First-principles data

clean Ge(001)-2×1, reaction SbH3(g) → SbH2* + H* (dissociative adsorption; SbH2 goes to the Ge atom and H to the Sn atom) at the two atoms of one dimer (bare Ge and bare Sn), 2.56 nm² cell / r2SCAN+rVV10 / TS distance between the Sb and Ge atoms that become bonded: 2.65 angstrom / TS distance between the H and Sn atoms that become bonded: 2.18 angstrom / TS bond length of the Sb–H bond that is cleaved: 1.90 angstrom / lower bound on the imaginary vibrational wavenumber of the transition state: 705 cm^-1